Simulation summary

We ran HSE06 on the Al$_{\mathrm{Hf}}$–Sc$_{\mathrm{Hf}}$ center in o-hafnium(IV) oxide (space group Pca2$_1$) (charge -1, spin 1/2, about C1 symmetry, nucleus: O with 1 Al at 1.99 Å and 2 Hf at 2.05 to 2.17 Å, 2.32 Å from the atom with the most spin) (remark: this charge is never the stable one; the electron may be partly the host's own) and found that its isotropic ¹⁷O hyperfine coupling a is -43.0 MHz, its axial ¹⁷O hyperfine coupling b (A∥ = a + 2b) is -31.8 MHz, its quadrupole coupling eQVzz/h of ¹⁷O is -2.15 MHz, its field-gradient asymmetry η is 0.47, its net spin on the atom (in its Voronoi cell) is 0.188 electrons and its net s spin on the atom (in its PAW sphere) is 0.007 electrons.